We ran ωB97M-V//ωB97X-D3(BJ) on gaseous NiHCl2I (remark: spin-contaminated; a species has a lower, rearranged form) and found that its 2S + 1 of the lowest-energy spin state is 1.

When gaseous NiH(iPr-amd)⁺ (cation of: (N,N'-diisopropylacetamidinato)hydridonickel) is calculated with ωB97M-V//ωB97X-D3(BJ) (remark: a ground state's spin is unsure), the ground-state 2S + 1 value is 4.

We ran ωB97M-V//ωB97X-D3(BJ) on gaseous Co(acac)(C2H4)⁺ (cation of: (acetylacetonato)(ethylene)cobalt) and found that its ground-state 2S + 1 value is 4.

We ran ωB97M-V//ωB97X-D3(BJ) on gaseous Sn(CH2)(CH3)3 and found that its 2S + 1 of the lowest-energy spin state is 2.

When gaseous Fe(cod)⁻ (anion of: (1,5-cyclooctadiene)iron) is calculated with ωB97M-V//ωB97X-D3(BJ) (remark: a ground state's spin is unsure; spin-contaminated; more diffuse functions might bind the anion more), the ground-state 2S + 1 value is 4.

When gaseous CoCp(C2Me2)(CO)⁺ (cation of: (2-butyne)(carbonyl)(cyclopentadienyl)cobalt) is calculated with ωB97M-V//ωB97X-D3(BJ), the ground-state 2S + 1 value is 2.

We ran ωB97M-V//ωB97X-D3(BJ) on gaseous W(CH3O)4Cl and found that its 2S + 1 of the lowest-energy spin state is 2.

We ran ωB97M-V//ωB97X-D3(BJ) on gaseous Mn(CH3C(O)O)Cp and found that its 2S + 1 of the lowest-energy spin state is 6.

We ran ωB97M-V//ωB97X-D3(BJ) on gaseous Mo(N(CH3)2)I3 and found that its 2S + 1 of the lowest-energy spin state is 3.

We ran ωB97M-V//ωB97X-D3(BJ) on gaseous MnEt(CO)4⁺ (cation of: tetracarbonyl(ethyl)manganese) and found that its ground-state 2S + 1 value is 2.

We ran ωB97M-V//ωB97X-D3(BJ) on gaseous Ru(OH)Cl3 and found that its 2S + 1 of the lowest-energy spin state is 1.

We ran ωB97M-V//ωB97X-D3(BJ) on gaseous PdCpH⁺ (rearranged, cation of: (cyclopentadienyl)hydridopalladium) and found that its ground-state 2S + 1 value is 2.